{"compound": "[Cu(C2F3O2)(H2O)3] species in an aqueous medium", "system": "tetrahedral, singlet, ligand bound by 1 carboxyl O; ligand, in any protonation state: trifluoroacetate", "method": "ωB97M-V/SMD//B3LYP-D4 with 12 explicit outer waters", "total intrinsic atomic orbital charge on the outer waters [e]": 0.05}
{"compound": "polar orthorhombic (Pca21) HfO2 with La on 6.25% of the cation sites and Mo on 3.12% of the cation sites", "system": "stress-free, one quasi-random Hf29La2MoO64 cell, single domain, axis 1 the long one and 3 along the polarization as counted from fluorite", "method": "r²SCAN", "remark": "not checked against measurements", "elastic constant C11 [GPa]": 290, "elastic constant C22 [GPa]": 376, "elastic constant C33 [GPa]": 374, "elastic constant C23 [GPa]": 122, "elastic constant C13 [GPa]": 85, "elastic constant C12 [GPa]": 111}
{"compound": "amorphous SiO2 with 4.1 OH/nm²", "system": "reaction O-H* + Ru(cymene)(chd) → O-Ru(chd)(cymene·H)* (Ru(cymene)(chd) = (1,3-cyclohexadiene)(p-cymene)ruthenium) at a full inhibitor layer of acetic acid (bound by AcOH + OH* → C2H3O2* + H2O; 3.4 per nm²), 1.45 nm² periodic slab model", "method": "HSE06-D3(BJ)//r2SCAN+rVV10", "remark": "not checked against measurements; one patch of a glass that a learned potential made; the slab has a lower form", "reaction energy (from the separated reactants to the adsorbed products) [eV]": 1.42}
{"compound": "O vacancy near the interface of SiO2 on Si0.75Ge0.25(001) strained to Si", "system": "0.1 Å into the amorphous SiO2 from interface 1, total charge 0, reaction: Si-Si + H2 → Si-H + H-Si", "method": "HSE", "remark": "one path at one site in one model; not checked against measurements", "forward barrier [eV]": 2.14, "reverse barrier [eV]": 2.77, "reaction energy (final less initial state) [eV]": -0.63}
{"compound": "TiN(001)/amorphous HfO2/TiN(001)", "system": "model's 3 Hf atoms bonded to six O and one N in the amorphous HfO2 in a stack", "method": "PBEsol on r2SCAN geometries", "remark": "atoms' shifts narrowly missed their lab check; one small model of the interface; the stack has a lower, rebuilt form; the shift's zero is unsure by a few tenths of an eV; the frozen core made Hf's shifts 21% too large in test molecules", "mean initial-state Hf 4f binding-energy shift (relative to the mean line 3 to 5.5 Å from the metal in the amorphous HfO2) [eV]": 0.18, "lowest initial-state Hf 4f binding-energy shift (relative to the mean line 3 to 5.5 Å from the metal in the amorphous HfO2) [eV]": -0.06, "highest initial-state Hf 4f binding-energy shift (relative to the mean line 3 to 5.5 Å from the metal in the amorphous HfO2) [eV]": 0.31}
{"compound": "Rh(CH3C(O)CHC(CH2)O)(C2H4)2 adsorbate on the Rh(111) slab", "method": "RPBE//rev-vdW-DF2", "remark": "the same calculation in rev-vdW-DF2 missed its lab check", "formation energy (against Rh(s), CH4(g), H2O(g) and H2(g)) [eV]": 11.92}
{"compound": "2H-MoSe2", "system": "boron interstitial (B_i)", "method": "r2SCAN+rVV10 with HSE06 band edges", "remark": "a lower state may be missing; a charge may not be stable", "zero phonon line (hole capture at charge -1) [eV]": 0.78, "relaxation energy (hole capture at charge -1) [eV]": 0.31, "mean phonon energy (hole capture at charge -1) [meV]": 46, "lower bound on the Huang Rhys factor (hole capture at charge -1)": 6.8, "classical barrier to nonradiative capture (hole capture at charge -1) [eV]": 0.17, "emission width at 300 K (hole capture at charge -1) [eV]": 0.33}
{"compound": "SiH2I2* dissociation into SiH2I* and I* on the Si-terminated C49-TiSi2(021) surface (a < c < b)", "method": "RPBE//rev-vdW-DF2", "remark": "it probably has a faster way to split; the saddle is mainly another motion than the bond's breaking; further bonds break past the saddle; the reactant is unbound in this method, so this means little", "activation barrier from the adsorbed reactant [eV]": 0.28}
{"compound": "CuAl", "space_group": "C2/m, monoclinic", "system": "random distribution of Cu on the Al sublattice, 12.0 defects per 100 lattice sites, i.e. 24% of the Al sublattice", "method": "LDA on PBEsol geometries", "remark": "a cell changed shape, which a film might not allow", "density of states at the Fermi level [states/(eV atom)]": 0.26}
{"compound": "4H-SiC(0001), with one OH on each top Si atom", "system": "C atom (bonded to 3 H and Al; one of 2 alike) of intact adsorbed AlMe2Cl, coverage 1.02 per nm²", "method": "r2SCAN ΔSCF on r2SCAN+rVV10 geometries", "remark": "its lab check passed, but had no case like this; an idealized termination", "core-level C 1s binding energy (from the vacuum level of the adsorbate-free surface, calibrated to one measured line) [eV]": 287.56, "core-level C 1s binding-energy shift (relative to the substrate's own line) [eV]": -0.09, "initial-state part of the C 1s shift (relative to the substrate's own line) [eV]": -1.86, "final-state (screening) part of the C 1s shift (relative to the substrate's own line) [eV]": 1.77}
{"compound": "amorphous Al2O3 surface with F at an areal density of 7.2 atoms/nm²", "system": "C atom (bonded to 3 H and C) of intact adsorbed EtOH, at a coverage of 0.90/nm²", "method": "HSE06 ΔSCF on r2SCAN+rVV10 geometries", "remark": "not checked against measurements; one small patch, and a learned potential made the glass; the surface is metastable, as it has a lower form", "core-level C 1s binding-energy shift (relative to C bonded to 3 H and C in gaseous EtOH) [eV]": 0.88}
{"compound": "fcc copper (111) surface with 12.4 oxygen atoms per square nanometer, deposited at random sites and annealed", "system": "averaged over 2 independent structures, in-plane cell area 89 Å²", "method": "r²SCAN", "remark": "some of the deposited atoms didn't stay", "mean Cu-O bond length between added atoms and the substrate [Å]": 1.90}
{"compound": "m-HfO2(-111) fluorinated to 18.3 F per nm²", "system": "ligand transfer F* + In(CH3)3 → CH3* + InF(CH3)2, which hands CH3 to a top Hf atom (originally bonded to 5 F and 3 O), in-plane supercell area: 1.31 nm2", "method": "r2SCAN+rVV10", "remark": "the starting site has a lower form; the surface is metastable, as it has a lower form", "C-Hf distance at the transition state (a bond that the reaction forms) [Å]": 2.71, "In-F distance at the transition state (a bond that the reaction forms) [Å]": 2.24, "In-C distance at the transition state (a bond that the reaction breaks) [Å]": 2.36, "F-Hf distance at the transition state (a bond that the reaction breaks) [Å]": 1.98, "lower bound on the transition state's imaginary frequency [cm-1]": 60}
{"compound": "the reaction CH3* + O* → CH2* + OH* on Pt(111)", "method": "r2SCAN+rVV10//rev-vdW-DF2", "remark": "the same calculation in rev-vdW-DF2 missed its lab check", "activation barrier from the separately adsorbed reactants [eV]": 1.60}
{"compound": "In-substituted 3C-SiC (F-43m) at a doping level of 1.5×10²¹ atoms/cm³ (3.12% of Si lattice positions)", "system": "periodically repeated neutral dopants, lattice constants fixed at the undoped r2SCAN values", "method": "r²SCAN", "remark": "not checked against measurements", "mean linear lattice strain if the cell were freed [%]": 0.528, "linear lattice strain per dopant density [Å³]": 3.49, "calculated change in the band gap from the dopants' lattice strain alone [eV]": 0.010}
{"compound": "NF3 on the bare ruthenium (0001) surface", "system": "coverage 0.99 per nm², reacted: split into N (on Ru) and 3 × F (on Ru), 3 F-N bonds opened", "method": "rev-vdW-DF2", "remark": "the same calculation in r2SCAN+rVV10 missed its lab check; other products may be lower", "reactive adsorption energy from the gas (negative if exothermic) [eV]": -6.56}